First-principles data

When gaseous VO(NH2) (name: amidooxovanadium) is calculated with CCSD(T)//ωB97X-D3(BJ) (remark: not checked against measurements), the vertical ionization energy is 7.84 eV, the adiabatic IE is 7.22 eV, the vertical EA is 1.18 eV, the adiabatic electron affinity (AEA) is 1.31 eV and the vertical detachment energy of the anion is 1.32 eV.
We ran B2GP-PLYP-D3(BJ)//ωB97X-D3(BJ) on gaseous Sn(tBu) (name: (tert-butyl)tin) (remark: not checked against measurements) and found that its vertical ionization energy is 6.54 eV, its adiabatic IE is 6.48 eV, its vertical EA is 0.90 eV, its adiabatic electron affinity (AEA) is 1.02 eV and its vertical detachment energy of the anion is 1.03 eV.
We ran CCSD(T)//ωB97X-D3(BJ) on gaseous GeH2Cl2 (name: dichlorogermane) and found that its vertical ionization energy is 11.59 eV.
When gaseous AlMeCl (name: chloro(methyl)aluminium) is calculated with B2GP-PLYP-D3(BJ)//ωB97X-D3(BJ) (remark: not checked against measurements), the vertical ionization energy is 7.81 eV, the vertical EA is 1.06 eV, the adiabatic electron affinity (AEA) is 1.44 eV and the vertical detachment energy of the anion is 1.79 eV.
We ran B2GP-PLYP-D3(BJ)//ωB97X-D3(BJ) on gaseous GeCl2(OH)2 (name: dichlorodihydroxygermane) (remark: not checked against measurements) and found that its vertical ionization energy is 11.86 eV, its adiabatic IE is 11.13 eV, its adiabatic electron affinity (AEA) is 1.29 eV and its vertical detachment energy of the anion is 3.37 eV.
We ran r2SCAN-D4//ωB97X-D3(BJ) on gaseous AlMe2(NHMe) (name: dimethyl(methylamido)aluminium) (remark: this method's mean absolute error is over its lab check's limit) and found that its vertical ionization energy is 8.50 eV.
We ran B2GP-PLYP-D3(BJ)//ωB97X-D3(BJ) on gaseous ZnHBr (name: bromohydridozinc) (remark: not checked against measurements) and found that its vertical ionization energy is 10.65 eV, its adiabatic IE is 10.47 eV, its adiabatic electron affinity (AEA) is 0.32 eV and its vertical detachment energy of the anion is 1.40 eV.
We ran CCSD(T)//ωB97X-D3(BJ) on gaseous SiH(NSi2H6) (name: (disilylamido)hydridosilicon) (remark: not checked against measurements) and found that its vertical ionization energy is 8.79 eV, its adiabatic IE is 8.17 eV, its vertical EA is 0.48 eV, its adiabatic electron affinity (AEA) is 0.80 eV and its vertical detachment energy of the anion is 1.06 eV.